With r2SCAN+rVV10, we obtain for C3H6LiO7P in P-1 a √⟨u_a²⟩ of Li at 298 K of 0.139 Å, a Li rms displacement from equilibrium along b, ⟨u_b²⟩^(1/2), at 298 K of 0.123 Å, an rms displacement of Li along c at 298 K of 0.161 Å, a √⟨u_a²⟩ of H at 298 K of 0.196 Å, a H rms displacement from equilibrium along b, ⟨u_b²⟩^(1/2), at 298 K of 0.184 Å and an rms displacement of H along c at 298 K of 0.210 Å.

Calculations on Sr4CoTaO8 in Cmmm with r2SCAN+U yield a √⟨u_a²⟩ of Sr at 298 K of 0.081 Å, a Sr rms displacement from equilibrium along b, ⟨u_b²⟩^(1/2), at 298 K of 0.066 Å, an rms displacement of Sr along c at 298 K of 0.080 Å, a √⟨u_a²⟩ of Co at 298 K of 0.049 Å, a Co rms displacement from equilibrium along b, ⟨u_b²⟩^(1/2), at 298 K of 0.058 Å and an rms displacement of Co along c at 298 K of 0.049 Å.

With r2SCAN meta-GGA, we obtain for CaGe in Cmcm a √⟨u_a²⟩ of Ca at 298 K of 0.095 Å, a Ca rms displacement from equilibrium along b, ⟨u_b²⟩^(1/2), at 298 K of 0.095 Å, an rms displacement of Ca along c at 298 K of 0.095 Å, a √⟨u_a²⟩ of Ge at 298 K of 0.096 Å, a Ge rms displacement from equilibrium along b, ⟨u_b²⟩^(1/2), at 298 K of 0.093 Å and an rms displacement of Ge along c at 298 K of 0.086 Å.

Calculations on CuAuAl2Se4 in I-42m with r2SCAN meta-GGA yield an rms displacement of Se along c at 298 K of 0.114 Å and an rms vibrational amplitude of selenium in a direction perpendicular to c at 298 K of 0.145 Å.

With r2SCAN meta-GGA, we obtain for Ba3Al2Ge2 in Immm a √⟨u_a²⟩ of Ba at 298 K of 0.112 Å, a Ba rms displacement from equilibrium along b, ⟨u_b²⟩^(1/2), at 298 K of 0.109 Å, an rms displacement of Ba along c at 298 K of 0.114 Å, a √⟨u_a²⟩ of Al at 298 K of 0.098 Å, an Al rms displacement from equilibrium along b, ⟨u_b²⟩^(1/2), at 298 K of 0.123 Å and an rms displacement of Al along c at 298 K of 0.099 Å.

Calculations on CoMnAsO6 in C2/c with r2SCAN+U yield a √⟨u_a²⟩ of Co at 298 K of 0.063 Å, a Co rms displacement from equilibrium along b, ⟨u_b²⟩^(1/2), at 298 K of 0.063 Å, an rms displacement of Co along c at 298 K of 0.062 Å, a √⟨u_a²⟩ of Mn at 298 K of 0.050 Å, a Mn rms displacement from equilibrium along b, ⟨u_b²⟩^(1/2), at 298 K of 0.049 Å and an rms displacement of Mn along c at 298 K of 0.059 Å.

Calculations on La2ScInO6 in P21/c with r2SCAN meta-GGA yield a √⟨u_a²⟩ of La at 298 K of 0.074 Å, a La rms displacement from equilibrium along b, ⟨u_b²⟩^(1/2), at 298 K of 0.073 Å, an rms displacement of La along c at 298 K of 0.075 Å, a √⟨u_a²⟩ of Sc at 298 K of 0.064 Å, a Sc rms displacement from equilibrium along b, ⟨u_b²⟩^(1/2), at 298 K of 0.064 Å and an rms displacement of Sc along c at 298 K of 0.064 Å.

Calculations on Sr2GdO4 in Pbam with r2SCAN meta-GGA yield a √⟨u_a²⟩ of O at 298 K of 0.086 Å, an O rms displacement from equilibrium along b, ⟨u_b²⟩^(1/2), at 298 K of 0.099 Å and an rms displacement of O along c at 298 K of 0.088 Å.

Calculations on Y2Be2FeSi2O10 in P21/c with r2SCAN+U yield a √⟨u_a²⟩ of Y at 298 K of 0.065 Å, an Y rms displacement from equilibrium along b, ⟨u_b²⟩^(1/2), at 298 K of 0.064 Å, an rms displacement of Y along c at 298 K of 0.061 Å, a √⟨u_a²⟩ of Be at 298 K of 0.067 Å, a Be rms displacement from equilibrium along b, ⟨u_b²⟩^(1/2), at 298 K of 0.073 Å and an rms displacement of Be along c at 298 K of 0.069 Å.

Calculations on In2TeSe in P-6m2 with r2SCAN+rVV10 yield an rms displacement of In along c at 298 K of 0.145 Å, an rms vibrational amplitude of indium in a direction perpendicular to c at 298 K of 0.124 Å, an rms displacement of Te along c at 298 K of 0.149 Å, an rms vibrational amplitude of tellurium in a direction perpendicular to c at 298 K of 0.117 Å, an rms displacement of Se along c at 298 K of 0.138 Å and an rms vibrational amplitude of selenium in a direction perpendicular to c at 298 K of 0.113 Å.

Calculations on TlBiPo2 in R-3m with r2SCAN+rVV10 yield an rms displacement of Tl along c at 298 K of 0.150 Å, an rms vibrational amplitude of thallium in a direction perpendicular to c at 298 K of 0.158 Å, an rms displacement of Bi along c at 298 K of 0.143 Å, an rms vibrational amplitude of bismuth in a direction perpendicular to c at 298 K of 0.120 Å, an rms displacement of Po along c at 298 K of 0.117 Å and an rms vibrational amplitude of polonium in a direction perpendicular to c at 298 K of 0.109 Å.

Calculations on HZO (HfZrO4) in P21 with r2SCAN meta-GGA yield a √⟨u_a²⟩ of Hf at 298 K of 0.053 Å, a Hf rms displacement from equilibrium along b, ⟨u_b²⟩^(1/2), at 298 K of 0.054 Å, an rms displacement of Hf along c at 298 K of 0.052 Å, a √⟨u_a²⟩ of Zr at 298 K of 0.054 Å, a Zr rms displacement from equilibrium along b, ⟨u_b²⟩^(1/2), at 298 K of 0.055 Å and an rms displacement of Zr along c at 298 K of 0.054 Å.

With r2SCAN meta-GGA, we obtain for PbFCl-type HoSF an rms displacement of Ho along c at 298 K of 0.073 Å, an rms vibrational amplitude of holmium in a direction perpendicular to c at 298 K of 0.066 Å, an rms displacement of S along c at 298 K of 0.073 Å, an rms vibrational amplitude of sulfur in a direction perpendicular to c at 298 K of 0.071 Å, an rms displacement of F along c at 298 K of 0.082 Å and an rms vibrational amplitude of fluorine in a direction perpendicular to c at 298 K of 0.088 Å.

With r2SCAN meta-GGA, we obtain for ZnBeSe2 in Pmn21 a √⟨u_a²⟩ of Zn at 298 K of 0.104 Å, a Zn rms displacement from equilibrium along b, ⟨u_b²⟩^(1/2), at 298 K of 0.100 Å, an rms displacement of Zn along c at 298 K of 0.103 Å, a √⟨u_a²⟩ of Be at 298 K of 0.100 Å, a Be rms displacement from equilibrium along b, ⟨u_b²⟩^(1/2), at 298 K of 0.097 Å and an rms displacement of Be along c at 298 K of 0.098 Å.

Calculations on h-BN in P63/mmc with r2SCAN+rVV10 yield an rms displacement of B along c at 298 K of 0.119 Å, an rms vibrational amplitude of boron in a direction perpendicular to c at 298 K of 0.052 Å, an rms displacement of N along c at 298 K of 0.130 Å and an rms vibrational amplitude of nitrogen in a direction perpendicular to c at 298 K of 0.049 Å.

With r2SCAN+U, we obtain for BaMn(PO4)F2 in P21/c a √⟨u_a²⟩ of Ba at 298 K of 0.105 Å, a Ba rms displacement from equilibrium along b, ⟨u_b²⟩^(1/2), at 298 K of 0.092 Å, an rms displacement of Ba along c at 298 K of 0.086 Å, a √⟨u_a²⟩ of Mn at 298 K of 0.079 Å, a Mn rms displacement from equilibrium along b, ⟨u_b²⟩^(1/2), at 298 K of 0.079 Å and an rms displacement of Mn along c at 298 K of 0.073 Å.

With r2SCAN meta-GGA, we obtain for PrTaO4 in P21/c a √⟨u_a²⟩ of Pr at 298 K of 0.087 Å, a Pr rms displacement from equilibrium along b, ⟨u_b²⟩^(1/2), at 298 K of 0.070 Å, an rms displacement of Pr along c at 298 K of 0.062 Å, a √⟨u_a²⟩ of Ta at 298 K of 0.062 Å, a Ta rms displacement from equilibrium along b, ⟨u_b²⟩^(1/2), at 298 K of 0.060 Å and an rms displacement of Ta along c at 298 K of 0.067 Å.

Calculations on sodium manganese pyrophosphate (Na2MnP2O7) in P-1 with r2SCAN+U yield a √⟨u_a²⟩ of P at 298 K of 0.082 Å, a P rms displacement from equilibrium along b, ⟨u_b²⟩^(1/2), at 298 K of 0.094 Å, an rms displacement of P along c at 298 K of 0.080 Å, a √⟨u_a²⟩ of O at 298 K of 0.127 Å, an O rms displacement from equilibrium along b, ⟨u_b²⟩^(1/2), at 298 K of 0.124 Å and an rms displacement of O along c at 298 K of 0.127 Å.

Calculations on C40 TaSi2 in P6422 with r2SCAN meta-GGA yield an rms displacement of Ta along c at 298 K of 0.047 Å, an rms vibrational amplitude of tantalum in a direction perpendicular to c at 298 K of 0.048 Å, an rms displacement of Si along c at 298 K of 0.059 Å and an rms vibrational amplitude of silicon in a direction perpendicular to c at 298 K of 0.065 Å.

With r2SCAN meta-GGA, we obtain for ZrV2Se4 in Cm a √⟨u_a²⟩ of Se at 298 K of 0.083 Å, a Se rms displacement from equilibrium along b, ⟨u_b²⟩^(1/2), at 298 K of 0.081 Å and an rms displacement of Se along c at 298 K of 0.080 Å.

Calculations on Ba3(BO3)P in P63/mmc with r2SCAN meta-GGA yield an rms displacement of O along c at 298 K of 0.139 Å and an rms vibrational amplitude of oxygen in a direction perpendicular to c at 298 K of 0.085 Å.

With r2SCAN+rVV10, we obtain for GaC4N2H4Cl3 in C2/c a √⟨u_a²⟩ of N at 298 K of 0.146 Å, a N rms displacement from equilibrium along b, ⟨u_b²⟩^(1/2), at 298 K of 0.166 Å, an rms displacement of N along c at 298 K of 0.148 Å, a √⟨u_a²⟩ of H at 298 K of 0.271 Å, a H rms displacement from equilibrium along b, ⟨u_b²⟩^(1/2), at 298 K of 0.232 Å and an rms displacement of H along c at 298 K of 0.233 Å.

With r2SCAN meta-GGA, we obtain for tetragonal copper(I) sulfide an rms displacement of Cu along c at 298 K of 0.120 Å, an rms vibrational amplitude of copper in a direction perpendicular to c at 298 K of 0.114 Å, an rms displacement of S along c at 298 K of 0.098 Å and an rms vibrational amplitude of sulfur in a direction perpendicular to c at 298 K of 0.093 Å.

Calculations on yttrium oxycarbonate (Y2O2(CO3)) in Cmcm with r2SCAN meta-GGA yield a √⟨u_a²⟩ of O at 298 K of 0.101 Å, an O rms displacement from equilibrium along b, ⟨u_b²⟩^(1/2), at 298 K of 0.093 Å and an rms displacement of O along c at 298 K of 0.075 Å.

Calculations on K2CuBr3 in Pnma with r2SCAN+rVV10 yield a √⟨u_a²⟩ of Br at 298 K of 0.142 Å, a Br rms displacement from equilibrium along b, ⟨u_b²⟩^(1/2), at 298 K of 0.151 Å and an rms displacement of Br along c at 298 K of 0.144 Å.

Calculations on Cs3NpO4(OH)2·3H2O in C2/c with r2SCAN meta-GGA yield a √⟨u_a²⟩ of Cs at 298 K of 0.154 Å, a Cs rms displacement from equilibrium along b, ⟨u_b²⟩^(1/2), at 298 K of 0.148 Å, an rms displacement of Cs along c at 298 K of 0.153 Å, a √⟨u_a²⟩ of Np at 298 K of 0.113 Å, a Np rms displacement from equilibrium along b, ⟨u_b²⟩^(1/2), at 298 K of 0.113 Å and an rms displacement of Np along c at 298 K of 0.107 Å.

With r2SCAN meta-GGA, we obtain for V2CP MAX phase an rms displacement of V along c at 298 K of 0.051 Å, an rms vibrational amplitude of vanadium in a direction perpendicular to c at 298 K of 0.055 Å, an rms displacement of C along c at 298 K of 0.062 Å, an rms vibrational amplitude of carbon in a direction perpendicular to c at 298 K of 0.058 Å, an rms displacement of P along c at 298 K of 0.052 Å and an rms vibrational amplitude of phosphorus in a direction perpendicular to c at 298 K of 0.058 Å.

Calculations on In2SnTeO8 in Cmmm with r2SCAN meta-GGA yield a √⟨u_a²⟩ of In at 298 K of 0.067 Å, an In rms displacement from equilibrium along b, ⟨u_b²⟩^(1/2), at 298 K of 0.069 Å, an rms displacement of In along c at 298 K of 0.053 Å, a √⟨u_a²⟩ of Sn at 298 K of 0.055 Å, a Sn rms displacement from equilibrium along b, ⟨u_b²⟩^(1/2), at 298 K of 0.076 Å and an rms displacement of Sn along c at 298 K of 0.053 Å.

Calculations on Ga2(SeO4)3 in R-3 with r2SCAN meta-GGA yield an rms displacement of Ga along c at 298 K of 0.081 Å, an rms vibrational amplitude of gallium in a direction perpendicular to c at 298 K of 0.079 Å, an rms displacement of Se along c at 298 K of 0.081 Å, an rms vibrational amplitude of selenium in a direction perpendicular to c at 298 K of 0.074 Å, an rms displacement of O along c at 298 K of 0.119 Å and an rms vibrational amplitude of oxygen in a direction perpendicular to c at 298 K of 0.110 Å.

Calculations on EuCuTeO6 in P-31c with r2SCAN meta-GGA yield an rms displacement of O along c at 298 K of 0.088 Å and an rms vibrational amplitude of oxygen in a direction perpendicular to c at 298 K of 0.082 Å.

With r2SCAN meta-GGA, we obtain for BaCuP2O7 in P-1 a √⟨u_a²⟩ of P at 298 K of 0.072 Å, a P rms displacement from equilibrium along b, ⟨u_b²⟩^(1/2), at 298 K of 0.092 Å, an rms displacement of P along c at 298 K of 0.073 Å, a √⟨u_a²⟩ of O at 298 K of 0.098 Å, an O rms displacement from equilibrium along b, ⟨u_b²⟩^(1/2), at 298 K of 0.116 Å and an rms displacement of O along c at 298 K of 0.093 Å.

Calculations on Sr3Ga2N4 in C2/c with r2SCAN meta-GGA yield a √⟨u_a²⟩ of Sr at 298 K of 0.085 Å, a Sr rms displacement from equilibrium along b, ⟨u_b²⟩^(1/2), at 298 K of 0.083 Å, an rms displacement of Sr along c at 298 K of 0.096 Å, a √⟨u_a²⟩ of Ga at 298 K of 0.071 Å, a Ga rms displacement from equilibrium along b, ⟨u_b²⟩^(1/2), at 298 K of 0.066 Å and an rms displacement of Ga along c at 298 K of 0.071 Å.